First-principles data

W₃MoS₅Te₃ (Pm, No. 6), V(Te)× (site 2 of 3), 24-atom supercell, referenced to the pure elements by DFT (r2SCAN) (remark: doubtful: it includes the strain energy of another functional's geometry) → defect formation enthalpy ΔH_f 1.93 eV
Ga₅N₂P₂As(100) (Imm2, No. 44), d_slab = 5.5 Å by hybrid DFT (HSE06) → calculated E_g^dir 0.901 eV
Fr₃IrF₆ (Fm3̄m, No. 225) by DFT (PBEsol) → elastic tensor component C11 76.12 GPa, elastic tensor component C12 13.10 GPa, elastic tensor component C44 -3.24 GPa
CrMo₂C₂ (C2/m, No. 12) by MACE-MPA-0 (machine-learned potential) → polycrystalline shear modulus in the Voigt-Reuss-Hill approximation 96.46 GPa, isotropic Young's modulus in the Voigt–Reuss–Hill (VRH) scheme 252.5 GPa, elastic tensor component C11 328.9 GPa, elastic tensor component C12 139.3 GPa, elastic tensor component C13 162.2 GPa, elastic tensor component C33 416.4 GPa
FeSi₂ (P4/mmm, No. 123), Sc(Fe), 1 of 8 replaced by r2SCAN+rVV10 (remark: doubtful) → energy of substitution 2.43 eV
PdCu4In (F-43m) by hybrid DFT (HSE06) → density of states within about 0.4 eV of the Fermi energy 0.256 states/eV per atom
Ba₃Au₂Ge₄ (C2/m, No. 12) by DFT (PBEsol) → atomic volume 27.3 Å^3/atom
BeCdSe₂(100) (Pna2₁, No. 33), d_slab = 16.8 Å by PET-OMat-S (machine-learned potential) → E_surf 0.29 J m⁻²
La₂Ti₂SiO₉ (C2/m, No. 12), vanadium replacing Ti (site 1 of 2), 1 of 4 replaced by r2SCANh (remark: doubtful) → calculated max. energy gap near E_F 1.547 eV, total spin moment m_s of the cell 1 μ_B
Pd₁₄ZnAs (Amm2, No. 38), Ag(Pd) (site 1 of 7), 1 of 28 replaced by DFT (PBEsol) → density of states within about 0.4 eV of the Fermi energy 1.110 states/eV per atom
Y₂OBr₂, V(Br)× (4-fold site) in a sheet, 20-atom host supercell by TASK (remark: doubtful) → vacuum work function 3.30 eV
Fe₄ZnGa(110) (C2/m, No. 12), d_slab = 10.5 Å by DFT (r2SCAN) → density of states within about 0.2 eV of the Fermi energy 0.445 states/eV per atom, degree of spin polarisation around E_F -22.33 %
Y₂Mo₂Ge₂C (C2/m, No. 12) by DFT (r2SCAN) → a 11.09 angstrom, lattice parameter b 3.844 angstrom, c-axis lattice parameter 7.174 angstrom, ρ 6.913 g/cc, mean NN distance 2.338 angstrom, ∠(a, c) of the conventional cell 124.1 deg
LaZnPS(112̄0) (R3̄m, No. 166), d_slab = 8.6 Å by DFT (r2SCAN) → calculated energy band gap 1.81 eV
TiCo₄Ge₆ (I4̄2m, No. 121) by DFT (PBEsol) → density of states within about 0.4 eV of the Fermi energy 0.607 states/eV per atom, polycrystalline shear modulus in the Voigt-Reuss-Hill approximation 65.25 GPa, isotropic Young's modulus in the Voigt–Reuss–Hill (VRH) scheme 172.0 GPa, elastic tensor component C11 261.9 GPa, elastic tensor component C12 89.10 GPa, elastic tensor component C13 112.3 GPa
Hf₇TiC₈ (P4/mmm, No. 123), B(C) (site 1 of 4), 1 of 16 replaced by DFT (r2SCAN) → density of states within about 0.4 eV of the Fermi energy 0.155 states/eV per atom